Simulation summary

Task: estimate the DFT-r2SCAN result for AlPt$_{4}$Ca$_{2}$Si$_{3}$ (P$\bar{4}$m2).
Answer: states at the Fermi level per eV per atom of its element (Ca 3d) 0.43, states at the Fermi level per eV per atom of its element (Pt 5d) 0.40, states at the Fermi level per eV per atom of its element (Al 3p) 0.43 and states at the Fermi level per eV per atom of its element (Si 3p) 0.49

Task: estimate the DFT-r2SCAN result for ZrFeB4 (Pbam).
Answer: states at the Fermi level per eV per atom of its element (Zr 4d) 0.25, states at the Fermi level per eV per atom of its element (Fe 3d) 0.84 and states at the Fermi level per eV per atom of its element (B 2p) 0.077

Task: estimate the DFT-r2SCAN result for Pd7Bi2Se2 (C2/m).
Answer: states at the Fermi level per eV per atom of its element (Pd 4d) 0.27, states at the Fermi level per eV per atom of its element (Bi 6s) 0.046, states at the Fermi level per eV per atom of its element (Bi 6p) 0.48 and states at the Fermi level per eV per atom of its element (Se 4p) 0.36

Q: What does DFT-r2SCAN give for Ga$_{4}$Ag$_{3}$ (C2/m)?
A: The states at the Fermi level per eV per atom of its element (Ag 4d) is 0.055, the states at the Fermi level per eV per atom of its element (Ga 4s) is 0.094 and the states at the Fermi level per eV per atom of its element (Ga 4p) is 0.31.

Task: estimate the DFT-r2SCAN result for Bi$_{2}$GaNi$_{7}$As$_{2}$ (I4/mmm).
Answer: states at the Fermi level per eV per atom of its element (Ni 3d) 0.35, states at the Fermi level per eV per atom of its element (Ga 4s) 0.046, states at the Fermi level per eV per atom of its element (Ga 4p) 0.091, states at the Fermi level per eV per atom of its element (Bi 6s) 0.052, states at the Fermi level per eV per atom of its element (Bi 6p) 0.39 and states at the Fermi level per eV per atom of its element (As 4s) 0.015

Q: What does DFT-r2SCAN give for SnFeOS (P4/nmm)?
A: The states at the Fermi level per eV per atom of its element (Fe 3d) is 0.61, the states at the Fermi level per eV per atom of its element (Sn 5s) is 0.069, the states at the Fermi level per eV per atom of its element (Sn 5p) is 0.063, the states at the Fermi level per eV per atom of its element (O 2p) is 0.040 and the states at the Fermi level per eV per atom of its element (S 3p) is 0.11.

Task: estimate the DFT-r2SCAN result for Au$_{2}$Pd$_{2}$Sr$_{3}$Ge$_{4}$ (Immm).
Answer: states at the Fermi level per eV per atom of its element (Sr 4d) 0.45, states at the Fermi level per eV per atom of its element (Pd 4d) 0.30, states at the Fermi level per eV per atom of its element (Au 5d) 0.19, states at the Fermi level per eV per atom of its element (Ge 4s) 0.039 and states at the Fermi level per eV per atom of its element (Ge 4p) 0.73

Task: estimate the DFT-r2SCAN result for PdSr$_{2}$H$_{6}$ (I4/mmm).
Answer: states at the Fermi level per eV per atom of its element (Sr 4d) 0.082, states at the Fermi level per eV per atom of its element (Pd 4d) 0.19 and states at the Fermi level per eV per atom of its element (H 1s) 0.033

Task: estimate the DFT-r2SCAN result for LaZn5 (Cmmm).
Answer: states at the Fermi level per eV per atom of its element (La 5d) 0.86, states at the Fermi level per eV per atom of its element (La 4f) 0.14 and states at the Fermi level per eV per atom of its element (Zn 3d) 0.008

Q: What does DFT-r2SCAN give for Pt$_{4}$TiLi$_{3}$ (I4/mmm)?
A: The states at the Fermi level per eV per atom of its element (Ti 3d) is 0.53 and the states at the Fermi level per eV per atom of its element (Pt 5d) is 0.12.

Q: What does DFT-r2SCAN give for Au$_{2}$Sr$_{3}$ (R$\bar{3}$)?
A: The states at the Fermi level per eV per atom of its element (Sr 4d) is 0.54 and the states at the Fermi level per eV per atom of its element (Au 5d) is 0.034.

Q: What does DFT-r2SCAN give for GaZn$_{2}$Pt (P6$_{3}$/mmc)?
A: The states at the Fermi level per eV per atom of its element (Pt 5d) is 0.12, the states at the Fermi level per eV per atom of its element (Zn 3d) is 0.007, the states at the Fermi level per eV per atom of its element (Ga 4s) is 0.048 and the states at the Fermi level per eV per atom of its element (Ga 4p) is 0.39.